When P substituting for O (next to 2 Cu) in Ca2CuO3 (space group Immm) (1 in 15) is calculated with SevenNet-0 (machine-learned potential), the substitution energy is 4.8 eV.
We ran DFT-PBEsol on a substitutional Li impurity at the Zn site (4-fold site) in Al4InZn3Sr2 (space group #21) (sublattice concentration 1/9) and found that its substitution energy is -0.1 eV.
We ran DFT (LDA) on TiV3C2P2 (space group P3m1) and found that its density of states within about 0.4 eV of the Fermi level is 0.400 states/eV per atom.
When SnMg2SrSi(100) (space group #107) (9.2 Å thick film) is calculated with r2SCAN+D3(BJ)-ATM+SOC, the work function is 3.4 eV.
When a neutral As-on-In antisite defect (site 3 of 4) in ordered InP0.875As0.125 (space group #47) (32-atom host supercell) is calculated with HSE12s, the density of states within about 0.4 eV of the Fermi level is 0.354 states/eV per atom.
We ran DFT-HSE06 on Pt8SrBaB2 (space group #191) and found that its density of states within about 0.4 eV of the Fermi level is 0.345 states/eV per atom.
When Y4K8Sb4Se15I (space group #8) is calculated with DFT-r2SCAN, the lattice constant a is 14.73 Å, the lattice constant b is 17.30 Å and the lattice constant c is 9.019 Å.
We ran BLYP on HfInAgS3(110) (space group #63) (10.5 Å thick film) and found that its calculated smallest direct gap is 0.996 eV.